DFT results

- langasite-type Ca3Al3Si2TaO14, neutral Ca vacancy defect, 46-atom cell: B1WC calculated maximum gap around the Fermi energy 4.430 eV, net spin magnetization integrated over the cell 2 μ_B, maximum site-projected spin moment 0.502 μ_B